When interstitial Si (Si(i)) in diamond-cubic Ge (zero net charge) is calculated with r2SCAN, the minimum silicon–germanium separation r_min is 2.38 Å, the Si–Ge stretching force constant for the nearest Ge atom is 7.9 eV/Å², the Si–Ge distance to the 2nd nearest Ge atom is 2.47 Å, the bond-stretching force constant between silicon and its 2nd closest germanium atom is 4.8 eV/Å², the Si–Ge distance (3rd to 4th nearest Ge atoms) is 2.54 Å and the Si–Ge stretching force constant for the 3rd to 4th nearest Ge atoms is 4.0 eV/Å².